First-principles data

Crystal  Space group  Case  Method  Remark  Defect formation enthalpy ΔH_f [eV]
Hf₃S₄Te₂  P3m1, #156  neutral vacancy on the hafnium sublattice (site 3 of 3), 36 atoms per supercell, pure elements as reference  r²SCAN+D3(BJ)  doubtful: the cell, or its vacuum, may be too small for this result  4.90
TaNbCN  P3m1, #156  neutral vacancy on the niobium sublattice (site 3 of 3), 48 atoms per supercell, pure elements as reference  GGA-PBEsol  -  4.09
TaW3S7Se  Cm  neutral S interstitial, 24-atom cell, from the pure elements  rVV10  doubtful: the cells may differ in a second way, such as a distortion that only some of them made, so their differences needn't come from the stated change  2.48
Y₆Al₂N  Fm3̄m, #225  neutral hydrogen at an interstitial site, 36 atoms per supercell, pure elements as reference  r2SCAN meta-GGA  -  -0.88